{"compound": "ligand exchange [Ge(OH)6]²⁻ + C2H4O3 → [Ge(C2H2O3)(OH)4]²⁻ + 2 H2O in water", "system": "ligand, in any protonation state: glycolate", "method": "ωB97M-V/C-PCM//B3LYP-D4 with no outer waters", "remark": "not checked against measurements, and ωB97M-V/SMD's mean absolute error on binding constants is 9.3 log units", "log Keq at 25 °C": 17.8}
{"compound": "pristine TiN(100)", "system": "surface N atom (bonded to 5 Ti, and to C of the adsorbate; 0.1 Å below the adsorbate-free surface's top heavy atom) beside intact adsorbed CF, adsorbate coverage of 0.86 per nm²", "method": "r2SCAN+rVV10", "remark": "at best metastable, as a reacted form is lower", "distance from N to its nearest bonded Ti neighbour [angstrom]": 2.07, "longest N-Ti bond distance [angstrom]": 2.21, "surface–adsorbate N–C bond length [angstrom]": 1.38}